CsIBr6 (space group P-1), started as P1 by r²SCAN => energy relative to the P-1 structure -0.01 meV/atom
CsHg (space group Pm-3m) by DFT-LDA (remark: doubtful: it includes the strain energy of another functional's geometry) => energy relative to the P-1 structure 70.66 meV/atom